dibismuth trimolybdenum dodecaoxide [Pba2] | r²SCAN | magnetic moment per atom: 0.00 μB per atom
BaScON [Pmmn] | r2SCAN+rVV10 | magnetic moment per atom: 0.00 μB per atom
Ba2BS6 [P21/c] | r2SCAN+rVV10 | magnetic moment per atom: 0.00 μB per atom
Sc4Ti3N7 [R-3] | r²SCAN | magnetic moment per atom: 0.00 μB per atom
Sc3S4 [R-3m] | r2SCAN+rVV10 | magnetic moment per atom: 0.00 μB per atom
YAsS3 [Cmc21] | rev-vdW-DF2 | magnetic moment per atom: 0.00 μB per atom
BaSr3Mn2Ti2O12 [P63/mmc] | r²SCAN | magnetic moment per atom: 0.00 μB per atom
BaScN3 [Cmme] | r2SCAN+rVV10 | magnetic moment per atom: 0.00 μB per atom
Na2B5C2N3 [C2221] | r2SCANh | magnetic moment per atom: 0.00 μB per atom
HfZrN2 [P4/mmm] | r²SCAN | magnetic moment per atom: 0.00 μB per atom
Pt3Ag5Ga [P-3m1] | r²SCAN | magnetic moment per atom: 0.00 μB per atom
Li3AlO3 [C2221] | r²SCAN | magnetic moment per atom: 0.00 μB per atom
Bi7Ni4AsO24 [P2/c] | r2SCAN+U (remark: the magnetic order is undecided) | magnetic moment per atom: 0.00 μB per atom
Rh5In4Al [P2/m] | r²SCAN | magnetic moment per atom: 0.00 μB per atom
Ta16Os16Ir16Zn15Al [I-43m] | r²SCAN | magnetic moment per atom: 0.00 μB per atom
LiNb3O6 [P63/mcm] | r²SCAN | magnetic moment per atom: 0.00 μB per atom
Mo16Ga5Al7B16 [Cmm2] | r²SCAN | magnetic moment per atom: 0.00 μB per atom
carborundum [P6cc] | HSE | magnetic moment per atom: 0.00 μB per atom
Fe16SnSi15O48 [P1] | r2SCAN+U | magnetic moment per atom: 0.00 μB per atom
Hf9Si8N16 [C2/m] | GGA-PBEsol | magnetic moment per atom: 0.00 μB per atom
NiPtTe2 [R3m] | r2SCAN+rVV10 | magnetic moment per atom: 0.00 μB per atom
Ti12Ga4Sn3C8 [R3m] | GGA-PBEsol | magnetic moment per atom: 0.00 μB per atom
Er2OS2 [Pnma] | r²SCAN (remark: 4f moments left out) | magnetic moment per atom: 0.00 μB per atom
La2TiRuO6 [P21/c] | r²SCAN | magnetic moment per atom: 0.00 μB per atom